First-principles data

Formula, System, Method, Remark, Energy relative to AbA BaB stacking [meV per unit cell]
bilayer of H-WSeTe (Se-W-Te from the bottom) in AbA AcA stacking, "stacking sequence read from the bottom up, capital letters denote anions", HSE06-D3(BJ) on r2SCAN+rVV10 geometries, "not checked against measurements; sensitive to the layer spacing, which this method didn't relax", 166.56
a bilayer of H-WSTe (S-W-Te from the bottom) on H-WSTe (Te-W-S from the bottom) midway between AbA BaB and AbA CbC stacking, "sites lettered from the bottom, anions in capitals", HSE06-D3(BJ) on r2SCAN+rVV10 geometries, "not checked against measurements; sensitive to the layer spacing, which this method didn't relax", 21.62